Compound, Symmetry, Case, Method, Remark, Result
CsHBrI, Pm, -, DFT-LDA, without LO-TO splitting, maximum zone-center phonon frequency (no LO-TO splitting) 873 cm-1
Al2GeSe, I-42d, -, r²SCAN+rVV10, -, volume per atom 23.5 Å^3/atom
Li3BrICl, Cc, -1.5% biaxial strain in the (100) plane, GGA-PBEsol, -, volume per atom 24.7 Å^3/atom
LaZnSi, "P-6m2, no. 187", -, DFT-LDA, -, volume per atom 21.3 Å^3/atom
IrIn2, "I4/mcm, no. 140", -, HSE, -, wavenumber of the lowest-lying optical phonon at the Brillouin zone centre (negative if imaginary) 59.32 cm-1
BiSb3P4Te4, "P1, no. 1", -, MACE-MPA-0+D3(BJ) (machine-learned potential), -, incompressibility 22 GPa
C6N6O3, "P63/m, no. 176", P = 2 GPa, rVV10, without LO-TO splitting, maximum zone-center phonon frequency (no LO-TO splitting) 2179 cm-1
Sc4SiGeS2, "I-4m2, no. 119", -, GGA-PBEsol, -, bulk resistivity at room temperature 23.3 μΩ·cm